crystal & system & method & remark & Ti-N distance in the transition state (breaking bond) [Å] & magnitude of the transition state's imaginary frequency (rigid slab) [cm-1] & net Bader charge on the adsorbate in the transition state [e] & zero-point correction to the forward barrier [eV] \\
\hline
the reaction Ti(N(CH3)2)2Cl2* → Ti(N(CH3)2)Cl2* + N(CH3)2* on Si-terminated C54-TiSi2(111) precovered with 7.3 CH3 per nm² & 1.36 nm² cell & rev-vdW-DF2 & the layer has a lower arrangement that the search missed; the surface itself rearranges; counts from the reactant's rearranged layer; the top may be too high, as its layer is in a higher form than the reactant's; may include a further rebuilding of the surface; a lower path, on which other bonds change too, may exist & 3.27 & 18 & -0.54 & 0.06 \\